First-principles data

r2SCAN meta-GGA predicts that Mn<sub>4</sub>AuGeN<sub>2</sub> (#187) has a N quadrupolar asymmetry parameter η<sub>Q</sub> of 0.67. DD-RSH-CAM predicts that a vacancy on the O sublattice (V<sub>O</sub>) in Zn<sub>2</sub>Ti<sub>3</sub>O<sub>8</sub> (#212) (on the 24e position, fractional coordinates 0.11, 0.14, 0.39) (remark: further charges may be stable) has a (0/2+) level relative to the valence band maximum of 4.53 eV and a (0/2+) level's depth below the conduction band minimum of 1.27 eV.